Computed values

HSE06-D3(BJ)//r2SCAN+rVV10 predicts that the reaction N-AlMe(OiPr)* + NH2 → N-Al(OiPr)(CH2)* + NH3 (hydrogen abstraction by a radical; following N-H* + AlMe2(OiPr) → N-AlMe(OiPr)* + CH4; the grafted Al is bonded to one N and one NH2 of the surface) on AlN(10-10), with one NH2 on each top Al and one H on each top N (0.93 nm² cell) has a computed band gap of the thin slab before the reaction step (surface states included) of 4.92 eV, an E_HOMO (slab, vs. vacuum, before reaction) of -5.89 eV, an energy of the slab's lowest unoccupied state relative to the vacuum level before reaction of -0.97 eV, a computed electronic gap of the thin slab model with its surface states in the TS structure of 2.98 eV, a computed thin-slab band gap including surface states after the reaction and removal of any gaseous product of 3.60 eV and an energy of the slab's highest occupied state with respect to vacuum after reaction and desorption of any gaseous byproduct of -5.79 eV.

r2SCAN+rVV10 gives a gain peak (mostly the rock of CH3 bonded to N) in the infrared difference spectrum (after less before, reacting groups only, field normal to the surface, 20 cm-1 line width) of the step O-H* + O-Hf(NEtMe)3* → (O)2Hf(NEtMe)2* + HNEtMe (earlier: Hf(NEtMe)4 binds at O-H and loses NEtMe as HNEtMe) on a-SiO2 (4.1 OH/nm²) (slab model with a cell area of 1.5 nm²) (remark: such values missed their lab check in r2SCAN+rVV10; one small patch, and a learned potential made the glass; the product may have lower forms) a vibrational frequency in the harmonic approximation of 1250 cm^-1.

RPBE//r2SCAN+rVV10 gives the reaction 1/2 Br2(g) → Br(surface) on Br-covered Al(111) at a coverage of 7.3 Br atoms/nm², starting from the clean surface (in-plane supercell area: 0.83 nm2) (remark: r2SCAN+rVV10 missed its lab check; a rebuilt layer, which a real surface needn't reach) an average reaction energy from zero to this coverage of -1.45 eV and a ΔE_r averaged over the coverage interval starting at 4.8 nm⁻² and ending at this coverage of -1.47 eV.

ωB97M-V//ωB97X-D3(BJ) predicts that the process e⁻ + Os(OH)3 → Os(OH)2 + OH⁻ (dissociative attachment, gas phase) (remark: not checked against measurements; includes a large, rough spin-orbit shift; a ground state's spin is unsure) has a thermochemical onset at 0 K of 1.70 eV.

rev-vdW-DF2 predicts that the reaction Mo((CH3)3CN)(N(CH3)2)2* → Mo((CH3)3CN)(N(CH3)2)* + N(CH3)2* on Mo(111) (remark: this method puts whole depositions too far uphill) has an energy of reaction with all species adsorbed separately of -0.66 eV.

DFT-r2SCAN predicts that nitrogen substituting for oxygen in amorphous InGaZnO4 with a low density of 5.24 g/cm³ (O site originally coordinated by two Ga at 1.81 and 1.85 Å and one Zn at 2.01 Å) (remark: a learned potential made the glass; not checked against measurements, and a related check on crystals missed; a single hole may be bound too weakly; one site in one model; may include the glass's own relaxation; includes a lasting rearrangement of the glass) has an acceptor level (0/1−) below E_c of 0.28 eV and an acceptor level (0/1−) above E_v of 1.07 eV.

DFT-r2SCAN predicts that substitutional Cl at the O site in a-InGaZnO with In:Ga:Zn = 3:1:1 (charge +1, as a chloride ion, with Cl bonded to Ga at 2.26 Å, Ga at 2.55 Å, In at 2.62 Å) (remark: a learned potential made the glass) has a highest harmonic wavenumber of the defect with the host atoms frozen of 320 cm^-1 and an AIM charge q(Cl) of that atom of -0.65 e.

DFT-r2SCAN gives platinum at a substitutional site (Pt_Si) in Si (global-minimum configuration found for each charge state) (remark: the spin is unsure) a relaxation volume in charge state 0 of -1.7 Å^3, a (dE_f/dε_∥)_min over orientations, (001) biaxial strain, tension positive, q = 0 of -63 meV/%, a (dE_f/dε_∥)_max over orientations, (001) biaxial strain, tension positive, q = 0 of 165 meV/%, a dE_f/dε for uniaxial stress ∥ [110] (ε > 0 in tension, q = 0, min. over orientations) of -38 meV/% and a rate of change of the formation energy with uniaxial-stress tensile strain along [110], q = 0, highest value over orientations of 77 meV/%.

a collision-limit estimate on r2SCAN-D4//PBE0-D3(BJ) predicts that the gas-phase reaction Ti(C5Me5)F3 → Ti(C5Me5)F2 + F (remark: not checked against measurements) has a log10 k_∞ (s⁻¹), upper bound, 200 °C of -44.8, a log10 k_∞ (s⁻¹), upper bound, 300 °C of -34.0 and a log10 k_∞ (s⁻¹), upper bound, 400 °C of -26.4.

r2SCAN+rVV10 gives wurtzite Al0.67Sc0.33N with B on 16.7% of the cation sites ((0001) film at +1% biaxial strain, one quasi-random Al24Sc16B8N48 cell, uniform polarization reversal through the layered hexagonal structure) a cell volume per cation at the saddle point of 20.68 Å^3, an axial ratio c/a of the saddle-point configuration of 1.391 and a computed VBM–CBM gap (at the transition state) of 1.8 eV.

PBEsol on r2SCAN+rVV10 geometries predicts that a (001)-cut slab of θ-Al2O3 (C2/m) with 6 cationic layers and vacuum on both sides (indexed on a 11.8 × 2.9 × 5.6 Å cell, 2×1 cell, with 2 × (O replaced by 2 F) on each face per 34 Å² cell) (remark: not checked against measurements) has a γ_surf (mean of both faces, relative to the crystal and free HF and H2O at 0 K) of -0.6 J m⁻², an energy relative to the bulk α (corundum, R-3c) phase and free HF and H2O at 0 K of -19.1 meV per cation, an energy of the crystal that it was cut from relative to the bulk α (corundum, R-3c) phase of 94.7 meV per cation, a surface reaction energy for HF on the bare film, per O swapped for 2 F with H2O eliminated (negative if downhill) of -3.192 eV and a magnitude of the vacuum-level step across the film of 0.00 eV.

r2SCAN+rVV10 gives an isolated Ru adatom on 2 ML of pseudomorphic Pd on W(110) (remark: this method missed its lab check on metal adatoms; the added element's arrangement is assumed; one such structure, met by chance) an adsorption energy relative to the gas-phase atom after incorporation into or restructuring of the surface of -4.633 eV.